DFT results

Q: What does r²SCAN give for Zn$_\text{Ga}$ (site 2 of 2) in Al$_{3}$Ga$_{2}$In$_{3}$N$_{8}$ [Cmm2, #35] (1 out of 4)?
A: The unit-cell parameter a is 6.512 Å, the b is 6.536 Å, the unit-cell parameter c is 9.390 Å, the average distance from the dopant site to its 4 nearest neighbors is 2.020 Å and the relative change in volume per atom is 0.314 %.

Q: What does r²SCAN give for Nb$_{2}$Rh$_{3}$Zn(110) surface [P4/mmm, #123] (6.1 Å thick layer)?
A: The specific surface energy is 2.27 J m-2.

Task: estimate the GGA-PBEsol result for Fe$_{2}$Mn$_{2}$Ni$_{3}$ [R3m, #160].
Answer: E$_{form}$ 0.03 eV per atom

Task: estimate the GGA-PBEsol result for Mo2Pt4Ni3 [C2/m].
Answer: electronic density of states near the Fermi level (within about 0.4 eV) 0.713 states/eV per atom

Q: What does PET-OMat-S (machine-learned potential) give for AlInSrTe$_{4}$ [P4/nbm, #125] (remark: without LO-TO splitting)?
A: The maximum zone-center phonon frequency (no LO-TO splitting) is 310 cm⁻¹.

Q: What does GGA-PBEsol give for AuCa$_{3}$Pd$_{2}$ [P4/mmm, #123] (remark: without LO-TO splitting)?
A: The maximum zone-center phonon frequency (no LO-TO splitting) is 232 cm⁻¹.

Q: What does r²SCAN give for neutral H$_\text{i}$ in AsGa$_{3}$InSb$_{3}$ [R3m, #160] (supercell of 32 atoms)?
A: The displacement d$_{max}$ of the most displaced host atom is 0.450 Å.

Q: What does HSE06+D3(BJ) give for neutral Va$_\text{S}$ (next to 1 Mo and 2 Ta) in MoS$_{8}$Ta$_{2}$V [Pmm2, #25] (supercell of 24 atoms)?
A: The electronic density of states near the Fermi level (within about 0.4 eV) is 0.172 states/eV per atom, the spin polarisation near the Fermi level is -18.72 %, the total spin magnetic moment of the cell is 5.212 Bohr magnetons and the highest spin moment of any atom is 1.497 Bohr magnetons.

Q: What does GGA-PBEsol give for the (100) surface of BeCu2Br4 [I-42m] (11.2 Å film)?
A: The ionisation energy is 5.69 eV.

Q: What does PBEsol+DMFT give for Au$_\text{Rh}$ in PtRh$_{3}$ [Pm-3m, #221] (1 out of 24)?
A: The long-time d-shell moment in the paramagnet (maximum over sites) is 0.199 Bohr magnetons and the highest instantaneous on-site magnetic moment of the d electrons is 1.320 Bohr magnetons.

Q: What does HSE give for neutral Va$_\text{Pd}$ in PdSi$_{3}$Ti$_{3}$V [Pm, #6] (32-atom supercell, referenced to the pure elements) (remark: doubtful: it includes the strain energy of another functional's geometry)?
A: The energy of formation is 1.74 eV.

Q: What does DD-PBE0 give for neutral v$_\text{Ti}$ in C$_{5}$Si$_{4}$Ti [Imm2, #44] (supercell of 50 atoms)?
A: The calculated widest band gap in the vicinity of the Fermi level is 1.392 eV, the calculated E$_{LUMO}$ − E$_{HOMO}$ is 1.392 eV, the total spin magnetic moment of the cell is 2 Bohr magnetons and the highest spin moment of any atom is 0.461 Bohr magnetons.

Q: What does r²SCAN give for Sr2ScAg4Ge3 [P-4m2]?
A: The unit-cell parameter a is 4.319 Å, the unit-cell parameter c is 11.96 Å, the D$_{calc}$ is 6.470 g/cm3, the mean nearest-neighbour distance is 2.794 Å and the mean nearest-neighbour (NN) distance of strontium for a coordination number of 12 is 3.378 Å.

Task: estimate the AM05 result for Hf substituting for Zr in Sc2ZrS3 [P63/mmc] (1 in 6).
Answer: electronic density of states near the Fermi level (within about 0.4 eV) 0.468 states/eV per atom

Q: What does GGA-PBEsol give for Au substituting for Ni in NiCo2O4 [I41/amd] (1 in 4)?
A: The electronic density of states near the Fermi level (within about 0.4 eV) is 0.634 states/eV per atom, the spin polarisation near the Fermi level is -46.79 %, the total spin magnetic moment of the cell is 6.995 Bohr magnetons and the highest spin moment of any atom is 1.261 Bohr magnetons.

Q: What does r²SCAN+SOC give for PdZn$_{5}$(010) surface [Cmmm, #65] (5.8 Å thick layer) (remark: doubtful)?
A: The electronic density of states near the Fermi level (within about 0.2 eV) is 0.375 states/eV per atom.